[DFT (LDA)] Zn3AsBr2Cl [Pm] (remark: doubtful: it includes the strain energy of another functional's geometry): Zn3AsCl3–Zn3AsBr3 mixing energy (Pm endmembers as reference) = -0.456 meV atom⁻¹